DFT results

| compound | case | theory | result |
|---|---|---|---|
| aqueous [NbO(H₃SiO₄)(OH)₂(H₂O)₂] complex | distorted octahedral, singlet, ligand bound by 1 O, protonated at O ×3; ligand, in any protonation state: silicate | ωB97M-V/SMD//B3LYP-D4 with no outer waters | Nb IAO atomic charge 1.82 e; q_IAO(H₃SiO₄ ligand) -0.46 e; IAO charge per coordinated OH group (avg.) -0.44 e; mean IAO fragment charge per aquo ligand 0.10 e; IAO partial charge on the oxo oxygen -0.69 e; IAO partial charge of the most positively charged hydrogen atom 0.433 e |
| aqueous [NbO(C₂H₄NO₂)(OH)₂(H₂O)] complex | distorted octahedral, singlet, ligand bound by 1 amine N and 1 carboxyl O; ligand, in any protonation state: glycinate | ωB97M-V/SMD//B3LYP-D4 with no outer waters | Nb IAO atomic charge 1.81 e; intrinsic atomic orbital charge on the glycinate ligand -0.42 e; IAO charge per coordinated OH group (avg.) -0.42 e; IAO fragment charge of coordinated H2O 0.12 e; IAO partial charge on the oxo oxygen -0.67 e; IAO partial charge of the most positively charged hydrogen atom 0.432 e |
| aqueous [Nb(C₆H₆O₇)(OH)₃] complex | distorted octahedral, singlet, ligand bound by 1 alcohol O and 2 carboxyl O, protonated at carboxyl O ×2; ligand, in any protonation state: citrate | ωB97M-V/SMD//B3LYP-D4 with no outer waters | Nb IAO atomic charge 1.91 e; intrinsic atomic orbital charge on the citrate ligand -0.96 e; IAO charge per coordinated OH group (avg.) -0.32 e; IAO partial charge of the most positively charged hydrogen atom 0.442 e |
| aqueous [NbO(OH)3(H2O)2] | distorted octahedral, singlet | ωB97M-V/SMD//B3LYP-D4 with no outer waters | Nb IAO atomic charge 1.81 e; IAO charge per coordinated OH group (avg.) -0.46 e; IAO partial charge on the oxo oxygen -0.71 e; mean IAO fragment charge per aquo ligand 0.14 e; IAO partial charge of the most positively charged hydrogen atom 0.436 e |
| aqueous [NbOCl2(OH)2(H2O)]⁻ | distorted octahedral, singlet | ωB97M-V/SMD//B3LYP-D4 with no outer waters | Nb IAO atomic charge 1.61 e; mean q_IAO per Cl ligand -0.58 e; IAO charge per coordinated OH group (avg.) -0.43 e; IAO partial charge on the oxo oxygen -0.67 e; IAO fragment charge of coordinated H2O 0.09 e; IAO partial charge of the most positively charged hydrogen atom 0.424 e |